Computed values

AgFe(CO3)(SeO3) (space group R3)
functional: r2SCAN+U+rVV10
bulk modulus: 93 GPa

Y6Hf12Ga4N9 (space group C2/m)
functional: r2SCAN
bulk modulus: 157 GPa

rhombohedral Ba3Bi2O8 (space group #166)
functional: r2SCAN
bulk modulus: 67 GPa

rhombohedral RbHf3TiN5 (space group #160)
functional: r2SCAN
bulk modulus: 181 GPa

Na2Mn3O7 (space group P-1)
functional: r2SCAN+U
bulk modulus: 92 GPa

trigonal Cs2Cu3Au3S4 (space group #164)
functional: r2SCAN+rVV10
bulk modulus: 17 GPa

rhombohedral Y6Ta5C11 (space group #166)
functional: r2SCAN
bulk modulus: 209 GPa

tetragonal HfGa2Al (space group #139)
functional: r2SCAN
bulk modulus: 112 GPa

orthorhombic Ca2CuO3 (dicalcium cuprate) (space group #71)
functional: r2SCAN
bulk modulus: 125 GPa

hexagonal Zr5CSb3 (space group #193)
functional: PBEsol
bulk modulus: 128 GPa

tetragonal Ti3Ag2ZnGa6 (space group #123)
functional: r2SCAN+rVV10
bulk modulus: 121 GPa

tetragonal BaLaPd4GeSi3 (space group #129)
functional: r2SCAN
bulk modulus: 72 GPa